Calculated properties

Crystal & Space group & System & Functional & Remark & Result \\
\hline
Ir2Al3 & P-3m1 & neutral Al interstitial, 45-atom cell, Al-rich & DFT (PBEsol) & doubtful & ΔEf -1.11 eV \\
YZn6Ga2 & P4/mmm & Ca substituting for Y, 1 in 4 & hybrid DFT (HSE06) & doubtful & substitutional energy 0.59 eV \\
SrTeO4 & P2/c & - & rev-vdW-DF2 & - & calculated min. direct gap 2.119 eV \\
Y4N2STe2 & C2/m & - & DFT (PBEsol) & - & E_onset (α = 10 μm⁻¹) 2.259 eV; spectral reflectance at 589 nm 30.61 %; refractive index n (λ = 589 nm) 3.460; extinction coefficient at 589 nm 0.228; refractive index n (λ = 193 nm) 1.885; extinction coefficient at 193 nm 1.987 \\